Task: estimate the ωB97M-V/SMD//B3LYP-D4 with 12 explicit outer waters result for the loss of H⁺ from the C3H5N2⁺ cation to give neutral C3H4N2 in water (ligand, in any protonation state: imidazole) (remark: the method's mean absolute error on like measurements is 1.1 log units).
Answer: pKa (25 °C) 6.6 and standard-state reaction Gibbs free energy (25 °C) 37.7 kJ/mol

Task: estimate the r²SCAN-D4/SMD//B3LYP-D4 with 12 explicit outer waters result for the aqueous equilibrium [TaO(OH)3(H2O)2] ⇌ [TaO(OH)4(H2O)]⁻ + H⁺ (remark: the same calculation in ωB97M-V/SMD missed its lab check; the method's mean absolute error on like measurements is 2.6 log units).
Answer: pKa (25 °C) 6.4

Task: estimate the r²SCAN-D4/SMD//B3LYP-D4 with 12 explicit outer waters result for the aqueous equilibrium [Ga(NH3)2(H2O)4]³⁺ ⇌ [Ga(NH3)2(OH)(H2O)3]²⁺ + H⁺ (remark: the same calculation in ωB97M-V/SMD missed its lab check; the method's mean absolute error on like measurements is 2.6 log units).
Answer: pKa (25 °C) 0.6

Task: estimate the PBE0-D3(BJ)/SMD//B3LYP-D4 with no outer waters and a literature proton hydration energy result for the deprotonation of [Sb(C2O4)(OH)(H2O)] to [Sb(C2O4)(OH)2]⁻ and H⁺ in aqueous solution (ligand, in any protonation state: oxalate) (remark: the same calculation in ωB97M-V/SMD missed its lab check; the method's mean absolute error on like measurements is 4.1 log units).
Answer: pKa (25 °C) 3.4

Task: estimate the PBE0-D3(BJ)/SMD//B3LYP-D4 with 12 explicit outer waters result for the aqueous equilibrium [Ce(C6H5O2)(H2O)7]²⁺ ⇌ [Ce(C6H4O2)(H2O)6]⁺ + H2O + H⁺ (ligand, in any protonation state: catecholate) (remark: the same calculation in ωB97M-V/SMD missed its lab check; the method's mean absolute error on like measurements is 2.2 log units).
Answer: pKa (25 °C) 3.3

Task: estimate the r²SCAN-D4/SMD//B3LYP-D4 with no outer waters and a literature proton hydration energy result for the aqueous equilibrium [VCl(H2O)5]²⁺ ⇌ [VCl(OH)(H2O)4]⁺ + H⁺ (remark: the same calculation in ωB97M-V/SMD missed its lab check; the method's mean absolute error on like measurements is 4.0 log units).
Answer: pKa (25 °C) -4.2

Q: What does r²SCAN-D4/SMD//B3LYP-D4 with no outer waters and a literature proton hydration energy give for the aqueous equilibrium HS⁻ ⇌ S²⁻ + H⁺ (ligand, in any protonation state: sulfide) (remark: the same calculation in ωB97M-V/SMD missed its lab check; the method's mean absolute error on like measurements is 3.4 log units)?
A: The pKa (25 °C) is 40.6.

Q: What does PBE0-D3(BJ)/SMD//B3LYP-D4 with 12 explicit outer waters give for the aqueous equilibrium C7H6N2 ⇌ C7H5N2⁻ + H⁺ (ligand, in any protonation state: benzimidazole) (remark: the method's mean absolute error on like measurements is 1.6 log units)?
A: The pKa (25 °C) is 11.1.

Q: What does ωB97M-V/C-PCM//B3LYP-D4 with no outer waters and a literature proton hydration energy give for the formation of neutral [Ni(C5H7O2)(OH)(H2O)3] and H⁺ from the [Ni(C5H7O2)(H2O)4]⁺ cation in water (ligand, in any protonation state: acetylacetonate) (remark: the same calculation in ωB97M-V/SMD missed its lab check)?
A: The pKa (25 °C) is 12.5.

Q: What does ωB97M-V/SMD//B3LYP-D4 with no outer waters and a literature proton hydration energy give for the aqueous equilibrium C5H11NO2S ⇌ C5H10NO2S⁻ + H⁺ (ligand, in any protonation state: L-methioninate) (remark: this method missed its lab check; the method's mean absolute error on like measurements is 3.0 log units)?
A: The pKa (25 °C) is 8.8 and the standard-state reaction Gibbs free energy (25 °C) is 50.4 kJ/mol.

Task: estimate the PBE0-D3(BJ)/SMD//B3LYP-D4 with no outer waters and a literature proton hydration energy result for the aqueous equilibrium [Cu(C2H5O7P2)(H2O)4]⁻ ⇌ [Cu(C2H5O7P2)(OH)(H2O)2]²⁻ + H2O + H⁺ (ligand, in any protonation state: 1-hydroxyethane-1,1-diphosphonate) (remark: the same calculation in ωB97M-V/SMD missed its lab check; the method's mean absolute error on like measurements is 4.1 log units).
Answer: pKa (25 °C) 6.8

Q: What does LC-ωPBE-D3(BJ)/SMD//B3LYP-D4 with no outer waters and a literature proton hydration energy give for the dissociation of aqueous [MoO2(O2)(H2O)2] into [MoO2(O2)(OH)]⁻, H⁺ and H2O (ligand, in any protonation state: peroxide) (remark: the same calculation in ωB97M-V/SMD missed its lab check; the method's mean absolute error on like measurements is 4.1 log units)?
A: The pKa (25 °C) is -4.1.

Q: What does r²SCAN-D4/SMD//B3LYP-D4 with no outer waters and a literature proton hydration energy give for the aqueous equilibrium [SiF2(OH)3]⁻ ⇌ [SiO2F2]²⁻ + H2O + H⁺ (remark: the same calculation in ωB97M-V/SMD missed its lab check; the method's mean absolute error on like measurements is 4.0 log units)?
A: The pKa (25 °C) is 25.5.

Q: What does r²SCAN-D4/SMD//B3LYP-D4 with no outer waters and a literature proton hydration energy give for the aqueous equilibrium [La(HO2)(H2O)7]²⁺ ⇌ [La(HO2)(OH)(H2O)6]⁺ + H⁺ (ligand, in any protonation state: peroxide) (remark: the same calculation in ωB97M-V/SMD missed its lab check; the method's mean absolute error on like measurements is 4.0 log units)?
A: The pKa (25 °C) is 12.7.

Q: What does PBE0-D3(BJ)/SMD//B3LYP-D4 with no outer waters and a literature proton hydration energy give for the aqueous equilibrium [Ga(OH)(H2O)5]²⁺ ⇌ [Ga(OH)2(H2O)4]⁺ + H⁺ (remark: the same calculation in ωB97M-V/SMD missed its lab check; the method's mean absolute error on like measurements is 4.1 log units)?
A: The pKa (25 °C) is 1.1.

Task: estimate the PBE0-D3(BJ)/SMD//B3LYP-D4 with 12 explicit outer waters result for the reaction [Ru(C2H3O2)(H2O)5]²⁺ ⇌ [Ru(C2H3O2)(OH)(H2O)4]⁺ + H⁺ in aqueous solution (ligand, in any protonation state: acetate) (remark: the same calculation in ωB97M-V/SMD missed its lab check; the method's mean absolute error on like measurements is 2.2 log units; a structure keeps a stray imaginary mode).
Answer: pKa (25 °C) 1.5

Q: What does PBE0-D3(BJ)/SMD//B3LYP-D4 with no outer waters and a literature proton hydration energy give for the deprotonation of [TaF3(OH)2(H2O)] to [TaOF3(OH)(H2O)]⁻ and H⁺ in aqueous solution (remark: the same calculation in ωB97M-V/SMD missed its lab check; the method's mean absolute error on like measurements is 4.1 log units)?
A: The pKa (25 °C) is 0.4.

Q: What does r²SCAN-D4/SMD//B3LYP-D4 with 12 explicit outer waters give for the deprotonation of [TaF(OH)4(H2O)] to [TaF(OH)5]⁻ and H⁺ in aqueous solution (remark: the same calculation in ωB97M-V/SMD missed its lab check; the method's mean absolute error on like measurements is 2.6 log units)?
A: The pKa (25 °C) is 6.1.

Q: What does r²SCAN-D4/SMD//B3LYP-D4 with no outer waters and a literature proton hydration energy give for the aqueous equilibrium [VO3(OH)]²⁻ ⇌ [VO4]³⁻ + H⁺ (remark: the same calculation in ωB97M-V/SMD missed its lab check; the method's mean absolute error on like measurements is 4.0 log units)?
A: The pKa (25 °C) is 24.8.

Task: estimate the r²SCAN-D4/SMD//B3LYP-D4 with no outer waters and a literature proton hydration energy result for the deprotonation of [Ta(O2)(OH)3(H2O)2] to [Ta(O2)(OH)4(H2O)]⁻ and H⁺ in aqueous solution (ligand, in any protonation state: peroxide) (remark: the same calculation in ωB97M-V/SMD missed its lab check; the method's mean absolute error on like measurements is 4.0 log units).
Answer: pKa (25 °C) 7.0

Q: What does r²SCAN-D4/SMD//B3LYP-D4 with no outer waters and a literature proton hydration energy give for [Pb(C2H3N3)(H2O)5]²⁺ = [Pb(C2H2N3)(H2O)3]⁺ + 2 H2O + H⁺ (aqueous) (ligand, in any protonation state: 1,2,4-triazole) (remark: the same calculation in ωB97M-V/SMD missed its lab check; the method's mean absolute error on like measurements is 4.0 log units)?
A: The pKa (25 °C) is 4.1.

Q: What does ωB97M-V/C-PCM//B3LYP-D4 with no outer waters and a literature proton hydration energy give for the aqueous deprotonation C3H3O4⁻ → C3H2O4²⁻ + H⁺ (ligand, in any protonation state: malonate) (remark: the same calculation in ωB97M-V/SMD missed its lab check)?
A: The pKa (25 °C) is 16.3.

Task: estimate the ωB97M-V/SMD//B3LYP-D4 with no outer waters and a literature proton hydration energy result for the dissociation of aqueous [SnCl2(H2O)2] into [SnCl2(OH)]⁻, H⁺ and H2O (remark: this method missed its lab check; the method's mean absolute error on like measurements is 4.1 log units).
Answer: pKa (25 °C) 2.0 and standard-state reaction Gibbs free energy (25 °C) 11.3 kJ/mol

Task: estimate the DLPNO-CCSD(T)/CBS//B3LYP-D4 plus ωB97M-V/SMD solvation with no outer waters and a literature proton hydration energy result for the ionization of the monoanion [Pt(OH)5(H2O)]⁻ to the dianion [Pt(OH)6]²⁻ and H⁺ in aqueous media (remark: the same calculation in ωB97M-V/SMD missed its lab check; the method's mean absolute error on like measurements is 4.4 log units).
Answer: pKa (25 °C) 9.8